- gaseous [Li(NEtMe)]2: PBE0-D3(BJ) r(Li-N) between the central atom and the ligand 1.928 angstrom, partial charge on the central Li from IAO population analysis 0.82 e, Q_Bader of the central Li 0.89 e, interatomic distance between the two central atoms 2.261 angstrom
- gaseous Li(NMe2): PBE0-D3(BJ) r(Li-N) between the central atom and the ligand 1.737 angstrom, partial charge on the central Li from IAO population analysis 0.90 e, Q_Bader of the central Li 0.90 e